Computed values

With PBE0-D3(BJ)//ωB97X-D3(BJ), we obtain for the formation of the CO⁺/Fe(CO)2(PH3)⁻ ion pair in electron collisions with free Fe(CO)3(PH3) molecules (remark: not checked against measurements; the double hybrid and the other functionals disagree; a ground state's spin is unsure) a thermodynamic energy threshold E_thr at 0 K of 14.60 eV.
Calculations on the gas-phase dissociative electron attachment e⁻ + SiCpMe3 → SiCpMe2⁻ + CH3 with B2GP-PLYP-D3(BJ)//ωB97X-D3(BJ) (remark: not checked against measurements) yield a thermodynamic energy threshold E_thr at 0 K of 2.63 eV.
With r2SCAN-D4//ωB97X-D3(BJ), we obtain for the gas-phase dissociative ionization e⁻ + Me2O → CH2OMe⁺ + H + 2 e⁻ (parent molecule: dimethyl ether) a thermodynamic energy threshold E_thr at 0 K of 11.03 eV.
Calculations on the gas-phase dissociative ionization e⁻ + MeCN → CMe⁺ + N + 2 e⁻ (parent molecule: acetonitrile) with CCSD(T)//ωB97X-D3(BJ) yield a thermodynamic energy threshold E_thr at 0 K of 17.58 eV.
With PBE0-D3(BJ)//ωB97X-D3(BJ), we obtain for gas-phase negative ion formation via e⁻ + ScCl2I → ScCl2 + I⁻ (remark: not checked against measurements) a thermodynamic energy threshold E_thr at 0 K of 0.80 eV.
With CCSD(T)//ωB97X-D3(BJ), we obtain for the gas-phase electron–SnO2 collision process yielding the SnO⁺ fragment ion, a neutral O atom and 2 free electrons (remark: not checked against measurements; a large triples correction) a thermodynamic energy threshold E_thr at 0 K of 12.22 eV.
With CCSD(T)//ωB97X-D3(BJ), we obtain for the gas-phase reaction e + SnF2(OH)2 → SnF(OH)2 + F⁺ + 2e (remark: not checked against measurements) a thermodynamic energy threshold E_thr at 0 K of 22.17 eV.
With B2GP-PLYP-D3(BJ)//ωB97X-D3(BJ), we obtain for the gas-phase dissociative electron attachment e⁻ + BMe2(OH) → BMe(OH) + CH3⁻ (remark: not checked against measurements) a thermodynamic energy threshold E_thr at 0 K of 4.36 eV.
Calculations on the gas-phase dissociative ionization e⁻ + TiCl2Br → TiClBr + Cl⁺ + 2 e⁻ with r2SCAN-D4//ωB97X-D3(BJ) (remark: not checked against measurements) yield a thermodynamic energy threshold E_thr at 0 K of 17.70 eV.
With r2SCAN-D4//ωB97X-D3(BJ), we obtain for the gas-phase dissociative ionization e⁻ + W(CO)5(CNMe) → W(CO)4(CNMe)⁺ + CO + 2 e⁻ (CNMe: methyl isocyanide) (remark: not checked against measurements) a thermodynamic energy threshold E_thr at 0 K of 9.67 eV.
Calculations on gas-phase negative ion formation via e⁻ + VBr2 → VBr + Br⁻ with B2GP-PLYP-D3(BJ)//ωB97X-D3(BJ) (remark: not checked against measurements) yield a thermodynamic energy threshold E_thr at 0 K of 0.91 eV.
With PBE0-D3(BJ)//ωB97X-D3(BJ), we obtain for the gas-phase dissociative electron attachment e⁻ + Mn(MeCp)(CO)3 → Mn(MeCp)(CO)2⁻ + CO (remark: not checked against measurements; the double hybrid and the other functionals disagree) a thermodynamic energy threshold E_thr at 0 K of 0.76 eV.
With B2GP-PLYP-D3(BJ)//ωB97X-D3(BJ), we obtain for the gas-phase dissociative ionization e⁻ + Si2Me6 → SiMe3⁺ + SiMe3 + 2 e⁻ (remark: not checked against measurements) a thermodynamic energy threshold E_thr at 0 K of 9.54 eV.
Calculations on gas-phase negative ion formation via e⁻ + CrCl2 → CrCl⁻ + Cl with PBE0-D3(BJ)//ωB97X-D3(BJ) (remark: not checked against measurements; a ground state's spin is unsure) yield a thermodynamic energy threshold E_thr at 0 K of 2.62 eV.
With PBE0-D3(BJ)//ωB97X-D3(BJ), we obtain for the ion-pair dissociation channel e⁻ + CF2BrCF2Br → CF2Br⁻ + CF2Br⁺ + e⁻ (gas phase) (parent molecule: 1,2-dibromotetrafluoroethane) (remark: not checked against measurements) a thermodynamic energy threshold E_thr at 0 K of 9.84 eV.
Calculations on the gas-phase reaction e + RhOI2 → RhI2 + O⁺ + 2e with ωB97M-V//ωB97X-D3(BJ) (remark: not checked against measurements; a ground state's spin is unsure) yield a thermodynamic energy threshold E_thr at 0 K of 17.09 eV.
With ωB97M-V//ωB97X-D3(BJ), we obtain for the W(OH)3⁺ + OH⁻ channel in the electron-impact ion-pair dissociation of gas-phase W(OH)4 (remark: not checked against measurements) a thermodynamic energy threshold E_thr at 0 K of 8.96 eV.
Calculations on the gas-phase dissociative ionization e⁻ + ZrF4(NHMe2) → ZrF4 + HNMe2⁺ + 2 e⁻ with PBE0-D3(BJ)//ωB97X-D3(BJ) (remark: not checked against measurements) yield a thermodynamic energy threshold E_thr at 0 K of 9.12 eV.
With PBE0-D3(BJ)//ωB97X-D3(BJ), we obtain for the gas-phase dissociative electron attachment e⁻ + ScCl2(OMe) → ScCl(OMe) + Cl⁻ (remark: not checked against measurements) a thermodynamic energy threshold E_thr at 0 K of 1.67 eV.
Calculations on the gas-phase dissociative ionization e⁻ + IrOF4 → IrOF3⁺ + F + 2 e⁻ with r2SCAN-D4//ωB97X-D3(BJ) (remark: not checked against measurements) yield a thermodynamic energy threshold E_thr at 0 K of 13.95 eV.
With B2GP-PLYP-D3(BJ)//ωB97X-D3(BJ), we obtain for the gas-phase dissociative ionization e⁻ + TeH(tBu) → Te(tBu)⁺ + H + 2 e⁻ (remark: not checked against measurements) a thermodynamic energy threshold E_thr at 0 K of 10.54 eV.
Calculations on gas-phase negative ion formation via e⁻ + NiHF → NiH + F⁻ with ωB97M-V//ωB97X-D3(BJ) (remark: not checked against measurements) yield a thermodynamic energy threshold E_thr at 0 K of 0.94 eV.
With B2GP-PLYP-D3(BJ)//ωB97X-D3(BJ), we obtain for the gas-phase dissociative electron attachment e⁻ + RhCp(chd) → Rh(chd)⁻ + Cp (chd: 1,3-cyclohexadiene) (remark: not checked against measurements; spin-contaminated) a thermodynamic energy threshold E_thr at 0 K of 4.63 eV.
Calculations on neutral loss of C2H4 on electron ionization of gaseous Rh(C2H4)2 (products: Rh(C2H4)⁺ + C2H4 + 2 e⁻) with CCSD(T)//ωB97X-D3(BJ) (remark: not checked against measurements) yield a thermodynamic energy threshold E_thr at 0 K of 8.64 eV.